First-principles data

Task: estimate the r²SCAN with spin–orbit coupling result for electrons in GaAl7O12 in R-3.
Answer: Seebeck coefficient at 900 K (doping 1e+18 per cm³) -527 μV/K, Seebeck coefficient at 900 K (doping 1e+19 per cm³) -330 μV/K and Seebeck coefficient at 900 K (doping 1e+20 per cm³) -150 μV/K

Q: What does r²SCAN with spin–orbit coupling give for conduction-band electrons in strontium yttrium scandium telluride (SrYScTe₄) in P2/m, No. 10 (remark: The undoped crystal's own electrons and holes change the coefficient by 10 μV/K or more up to 10¹⁸ per cm³ at 600 K and up to 10¹⁹ at 900 K, and the second set's often at heavier doping and lower temperature too. Those values hang on the gap, and on giving electrons and holes the same relaxation time. r2SCAN usually makes a gap too narrow. HSE06 gives these bands a gap of 0.73 eV)?
A: The Seebeck coefficient at 900 K (doping 1e+18 per cm³) is -22 μV/K, the Seebeck coefficient at 900 K (doping 1e+19 per cm³) is -241 μV/K, the Seebeck coefficient at 900 K (doping 1e+20 per cm³) is -249 μV/K and the Seebeck coefficient at 900 K (doping 1e+21 per cm³) is -102 μV/K.

Task: estimate the r2SCAN meta-GGA result for La2Hf2O7 in Cmc21.
Answer: energy above hull 64 meV/atom, cohesive energy 7.46 eV/atom, density 7.74 g/cm³ and formation energy with spin-orbit coupling -3.782 eV/atom
Experimentally, La2Hf2O7 (pyrochlore, Fd-3m) has a density of 7.84 g/cm³.

Q: What does r2SCAN meta-GGA give for calcium copper phosphide (Ca₂Cu₆P₅) in I4/mmm, No. 139?
A: The phonon energy below which half of the resistivity at 77 K lies is 7.4 meV.

Task: estimate the r²SCAN with spin–orbit coupling result for electrons in BaAu2SiSe3S in P1.
Answer: Seebeck coefficient at 900 K (doping 1e+18 per cm³) -492 μV/K, Seebeck coefficient at 900 K (doping 1e+19 per cm³) -303 μV/K and Seebeck coefficient at 900 K (doping 1e+20 per cm³) -145 μV/K

Q: What does r²SCAN with spin–orbit coupling give for vanadium oxide (V₂O₅) in Cc, No. 9?
A: The undoped Seebeck coefficient with scattering by density of states (900 K) is -822 μV/K.

Q: What does r2SCAN meta-GGA give for sodium gold fluoride (NaAuF₄) in I4/mcm, No. 140?
A: The energy above hull is 0.0 meV/atom, the cohesive energy is 3.25 eV/atom, the density is 5.97 g/cm³ and the formation energy with spin-orbit coupling is -1.934 eV/atom.
Measurements on it find a density of 5.88 g/cm³ (KBrF4 type, powder, X-ray density).

Task: estimate the HSE06 with spin–orbit coupling result for conduction-band electrons in bismuth magnesium telluride (Bi₂MgTe₄) in R3̄m, No. 166.
Answer: highest power factor over relaxation time (300 K) 2.9 ×10¹⁰ W/(m K² s), highest power factor over relaxation time (600 K) 8.3 ×10¹⁰ W/(m K² s) and highest power factor over relaxation time (900 K) 16 ×10¹⁰ W/(m K² s)

Q: What does r2SCAN meta-GGA give for BaMnPtO6 in P312 (at 600 K)?
A: The lattice thermal conductivity (a) is 3.6 W/(m K), the lattice thermal conductivity (b) is 3.6 W/(m K) and the lattice thermal conductivity (c) is 1.5 W/(m K).

Task: estimate the r²SCAN+rVV10 result for magnesium aluminum telluride (MgAl₂Te₄) in I4̄, No. 82.
Answer: energy above hull 0.0 meV/atom, cohesive energy 3.45 eV/atom, density 4.33 g/cm³ and formation energy with spin-orbit coupling -0.679 eV/atom

Task: estimate the r2SCAN meta-GGA result for BaO₃Si in C2/c, No. 15 (T/K = 300).
Answer: frequency below which heat is carried (50%) 44 cm-1 and frequency below which heat is carried (90%) 105 cm-1

Task: estimate the r2SCAN meta-GGA result for EuFMoO₄ in P2₁/c, No. 14.
Answer: highest phonon frequency 976 cm-1, mean phonon frequency 347 cm-1, Debye temperature of the mean phonon frequency 666 K, widest phonon gap 249 cm-1, zero point energy 64.5 meV/atom and isochoric specific heat at 298 K 0.409 J/(g K)